trigonal Mg2SeI2 [P-3m1, no. 164], isolated sheet, layer count 3
functional: PBEsol+D3(BJ)
ionisation energy: 6.2 eV

hexagonal SrZnOTe [P6_3mc, no. 186], (11-20) face, 8.3 Å slab
functional: GGA-PBEsol
ionisation energy: 4.8 eV

orthorhombic Cs2Rh2NiS4 [Fmmm, no. 69], (110) face, 10.1 Å slab
functional: GGA-PBEsol
ionisation energy: 3.7 eV

orthorhombic Bi2Se2Te [Immm, no. 71], (100) face, 10.6 Å slab
functional: HSE
ionisation energy: 5.3 eV

trigonal PdTl2F6 [P-3m1, no. 164], (10-10) face, 10.2 Å slab
functional: GGA-PBEsol
ionisation energy: 6.7 eV

Ga5P3As2 [Cm], (010) surface, 7.8 Å film
functional: r2SCAN+D3(BJ)-ATM
ionisation energy: 5.4 eV

tetragonal Y2Ge3N4O3 [P-42_1m, no. 113], (100) face, 7.8 Å slab
functional: GGA-PBEsol
ionisation energy: 4.7 eV

trigonal InGaSSe [P3m1, no. 156], isolated sheet, layer count 2
functional: r2SCAN+D3(BJ)-ATM
remark: doubtful
ionisation energy: 6.0 eV

tetragonal SrZn2As2 [I4/mmm, no. 139], (101) face, 11.5 Å slab
functional: MS-PBEl
ionisation energy: 4.4 eV

rhombohedral NiPbF6 [R-3, no. 148], (10-10) face, 4.5 Å slab
functional: HISS
ionisation energy: 10.7 eV

H3OBr, neutral V_Br defect in a sheet, 35-atom supercell
functional: MS-B86bl
remark: doubtful
ionisation energy: 4.1 eV

monoclinic AsSe2 [C2, no. 5], isolated sheet, layer count 2
functional: r2SCAN+D3(BJ)
remark: doubtful
ionisation energy: 5.3 eV

monoclinic yttrium niobate [P2/c, no. 13], (010) face, 5.4 Å slab
functional: GGA-PBEsol
ionisation energy: 7.0 eV

rhombohedral In5N3P2 [R3m, no. 160], (11-20) face, 5.6 Å slab
functional: r²SCAN
ionisation energy: 5.2 eV

HfTe5 [Cm], sheet, 1 layer
functional: r2SCAN+D3(BJ)
ionisation energy: 4.9 eV

BaLaCuS3 [P21/m], (010) surface, 8.1 Å film
functional: HSE12s
ionisation energy: 5.0 eV

Cd2STe [R3m], (11-20) surface, 8.7 Å film
functional: WC
ionisation energy: 5.5 eV

monoclinic MgCuInTe3 [Cm, no. 8], (010) face, 8.9 Å slab
functional: MS0
ionisation energy: 5.1 eV

trigonal InGa2AlP4 [P3m1, no. 156], (11-20) face, 9.8 Å slab
functional: GGA-PBEsol
ionisation energy: 5.5 eV

monoclinic Bi2SbGaTe6 [Pm, no. 6], isolated sheet, layer number N = 1
functional: r2SCAN+rVV10
ionisation energy: 5.2 eV

trigonal germanium telluride [P3m1, no. 156], isolated sheet, layer count 3
functional: optB86b-vdW
remark: doubtful
ionisation energy: 4.9 eV

LaPTe, (010)-oriented slab, about 8 Å thick, orientation given in the ordered crystal's axes, with selenium in place of the outermost tellurium
functional: r²SCAN
ionisation energy: 4.3 eV

monoclinic Cu2ZrS3 [P2_1/m, no. 11], isolated sheet, layer number N = 1
functional: HISS
ionisation energy: 6.3 eV

tetragonal K2NaNbSe4 [I-42m, no. 121], (100) face, 12.0 Å slab
functional: HSE
ionisation energy: 6.1 eV